DFT results

Crystal & Space group & Case & Method & Remark & Result \\
\hline
CsBi4F13 & I-4 & - & DFT-HSE06 & - & theoretical smallest direct band-gap energy E$_g$,dir 6.69 eV; theoretical E$_g$^SOC 5.74 eV; theoretical minimum direct band gap with spin-orbit coupling 5.94 eV \\
LaMgAu2Zn & I-4m2 & - & DFT-r2SCAN & - & imaginary part of the interband dielectric function at 0.5 eV 85; imaginary part of the interband dielectric function at 0.75 eV 47; imaginary part of the interband dielectric function at 1 eV 35; imaginary part of the interband dielectric function at 1.25 eV 22; imaginary part of the interband dielectric function at 1.5 eV 15; imaginary part of the interband dielectric function at 2 eV 13 \\
Na$_5$Tm$_4$Si$_4$O$_{16}$F & I-4 & - & DFT-HSE06 & 4f levels left out & theoretical energy gap 6.77 eV \\
Zr$_2$Pt$_2$GaSb & I-42d & antimony-121 Mössbauer spectra & DFT-r2SCAN & - & chemical isomer shift of antimony with respect to InSb 2.18 mm/s; quadrupolar coupling constant at the Sb nucleus -0.70 mm/s; principal component of the electric field gradient at the antimony site 1.61 ×10²¹ V/m²; quadrupole asymmetry parameter for antimony 0.00 \\
OsAsSe & P2$_1$/c & - & DFT-r2SCAN & - & theoretical smallest direct band-gap energy E$_g$,dir 1.34 eV; theoretical E$_g$^SOC 1.03 eV \\
Mg$_5$Rh$_6$Ga & Immm & - & DFT-r2SCAN & - & width of the hyperbolic region 0.00 eV; average interband contribution to Im(ε) in the 800–2500 nm range 18 \\
MnNi7 & Fm-3m & - & r2SCAN + spin-orbit coupling & - & m$_{orb}$(Mn) for M ∥ a 0.009 μB \\
Rb$_2$CeYSe$_4$ & P2/m & - & r2SCAN+rVV10 & - & mean Rb Bader volume 28.6 Å3; mean Ce Bader volume 21.3 Å3; mean Y Bader volume 15.7 Å3; mean Se Bader volume 39.5 Å3 \\
ScPS$_4$ & P2$_1$/c & - & r2SCAN+rVV10 & - & bulk/shear modulus ratio 1.75; longitudinal wave velocity 4.24 km/s; shear-wave speed c$_s$ 2.42 km/s; average sound velocity 2.69 km/s; Θ$_D$ 286 K; theoretical minimum κ$_L$ 0.65 W/m-K \\
Ca$_4$PrO(BO$_3$)$_3$ & Cm & - & DFT-r2SCAN & - & B–O nearest-neighbor distance 1.37 angstrom; Ca–O nearest-neighbor distance 2.29 angstrom; Pr–O nearest-neighbor distance 2.31 angstrom \\
ScHfIrAu & P4mm & - & DFT-r2SCAN & - & mean atomic volume 18.2 A^3/atom \\
Fr2NaSb & P63/mmc & - & r2SCAN+rVV10 & - & CBM effective mass 0.14 m_0 \\
TaMo$_3$B$_2$C$_2$ & Amm2 & - & DFT-r2SCAN & - & L* 80; CIE a* -1; CIE 1976 b* coordinate 0.00; C* (CIELAB color) 1 \\
AgPd3F9 & C2/c & - & DFT-r2SCAN & - & E$_{form}$ -1.34 eV atom⁻¹ \\
HfPdIn & P-62m & - & DFT-r2SCAN & - & imaginary part of the interband dielectric function at 3 eV 15; imaginary part of the interband dielectric function at 5 eV 11 \\
SrAgPb$_2$Cl$_8$ & P2/m & - & r2SCAN+rVV10 & - & optical dielectric constant (real part, 633 nm) 3.4; optical dielectric constant (imaginary part, 633 nm) 0.91 \\
Ba$_3$In$_4$O$_9$ & R32 & - & DFT-r2SCAN & - & C11 209 GPa; C12 89.6 GPa; C13 62.7 GPa; C33 238 GPa; C44 28.4 GPa; C14 -2.5 GPa \\
SrHfO3 & Cmcm & - & r2SCAN shifted to the HSE06 gap & - & refractive index n$_a$ at 589 nm 1.98; refractive index n$_b$ at 589 nm 2.00; n$_c$(589 nm) 1.99 \\
CsCuHg$_2$Cl$_8$ & P-1 & - & r2SCAN+rVV10 & - & ⟨q$_{Bader}$⟩(Cs) 0.89 e; ⟨q$_{Bader}$⟩(Cu) 1.03 e; ⟨q$_{Bader}$⟩(Hg) 0.90 e; ⟨q$_{Bader}$⟩(Cl) -0.46 e \\
Y$_2$AgIn$_2$ & C2/m & - & DFT-r2SCAN & - & bare conduction-electron plasma energy E$_p$ 2.82 eV; smallest principal Drude plasma energy ħω_p 2.20 eV; position of the lowest plasmon resonance 11.95 eV; plasmonic quality factor −ε$_1$/ε$_2$ at 633 nm 0.21; solar-weighted absorptance of an optically thick sample 46 %; fraction of daylight transmitted by a 10-nm-thick film 40 % \\
C12H14CdCl2N2 & P21/c & - & r2SCAN+rVV10 & - & ΔE(VB1–VB2) 0.00 eV \\
Ba$_2$Pd$_6$Bi & C2/m & - & DFT-r2SCAN & - & Ba 5d PDOS at E$_F$ (states/eV/Ba atom) 0.34; Pd 4d PDOS at E$_F$ (states/eV/Pd atom) 0.43; Bi 6s PDOS at E$_F$ (states/eV/Bi atom) 0.070; Bi 6p PDOS at E$_F$ (states/eV/Bi atom) 1.08 \\
CaMnBi$_2$ & P4/nmm & - & r2SCAN+rVV10 & - & ⟨q$_{Bader}$⟩(Ca) 1.39 e; ⟨q$_{Bader}$⟩(Mn) 0.53 e; ⟨q$_{Bader}$⟩(Bi) -0.96 e \\
BaNiIrZn & R3m & - & DFT-r2SCAN & - & principal component of the electric field gradient at the barium site -18.9 ×10²¹ V/m²; quadrupole asymmetry parameter for barium 0.00; unsigned quadrupole coupling constant (QCC) of Ba 108 MHz; highest nuclear quadrupole resonance frequency of barium 53.8 MHz; principal component of the electric field gradient at the nickel site -5.60 ×10²¹ V/m²; quadrupole asymmetry parameter for nickel 0.00 \\
HfZrAl$_6$ & I4mm & - & DFT-r2SCAN & - & imaginary part of the interband dielectric function at 0.5 eV 17; imaginary part of the interband dielectric function at 0.75 eV 19; imaginary part of the interband dielectric function at 1 eV 27; imaginary part of the interband dielectric function at 1.25 eV 27; imaginary part of the interband dielectric function at 1.5 eV 27; imaginary part of the interband dielectric function at 2 eV 30 \\
NbRh$_4$Ga$_3$ & Pmma & - & DFT-r2SCAN & - & λ at the reflectance dip 460 nm; reflectance at the dip minimum 47 % \\
CsNiNbO$_2$F$_4$ & C2 & - & r2SCAN+U & - & total magnetic moment per atom 0.00 μB per atom \\
MnNiRuSn & F-43m & - & DFT-r2SCAN & - & ħω_p 4.68 eV; RMS Fermi velocity 6.69 ×10⁵ m/s; ρ·λ 15.9 ×10⁻¹⁶ Ω m²; transport spin polarisation 94 % \\
TiSnNbO6 & P-31c & - & r2SCAN+U & - & mean atomic volume 11.5 A^3/atom \\
Tl$_2$BaTcBr$_8$ & P2/m & - & r2SCAN+rVV10 & - & hole effective mass m$_h$* at 6° from the (001) normal 0.70 m_0; m* of holes at 6° from the a-axis 1.5 m_0 \\
RbCoIrS$_3$ & P2$_1$/m & - & DFT-r2SCAN & - & E$_{coh}$ (SOC) 4.16 eV atom⁻¹ \\
Bi2CuHfS5 & Cmc21 & - & r2SCAN+rVV10 & - & Bi 6s PDOS per atom integrated over occupied states 1.9; occupied Bi 6s band center relative to the Fermi level -11.41 eV; Bi 6p PDOS per atom integrated over occupied states 2.3; Cu 3d PDOS per atom integrated over occupied states 9.6; occupied Cu 3d band center relative to the Fermi level -3.04 eV; Hf 5d PDOS per atom integrated over occupied states 2.7 \\